Simulation summary

When a ferroelectric Pca2_1 ZrO2(001) film sandwiched between Hf(0001) electrodes under short-circuit conditions (8 cation planes thick, hcp Hf strained to fit the film, abrupt single-domain model, polarization counted from cubic fluorite, at the interface that the polarization points toward) is calculated with r2SCAN+rVV10 (remark: not checked against measurements; the film reconstructed here), the surface density of contacts between the film's O and the electrode's Hf is 22.5 per nm², the d_min(O_film–Hf_electrode) is 2.14 angstrom, the interatomic distance averaged over O(film)···Hf(electrode) contacts is 2.25 angstrom, the surface density of contacts between the film's Zr and the electrode's Hf is 28.8 per nm², the d_min(Zr_film–Hf_electrode) is 3.01 angstrom and the interatomic distance averaged over Zr(film)···Hf(electrode) contacts is 3.48 angstrom.